Calculations on nitrogen at an interstitial site in Al1 Ir1 (Pm-3m, no. 221) (in equilibrium with N<sub>2</sub> at 1 bar, compound phases excluded) with r2SCAN (remark: not checked against measurements; the real crystal is probably full of vacancies, unlike this ideal one) yield a log10 of the solubility in N atoms per host atom (100 °C) of -49.1, a log10 of the solubility in N atoms per host atom (400 °C) of -28.9 and a log10 of the solubility in N atoms per host atom (800 °C) of -19.4.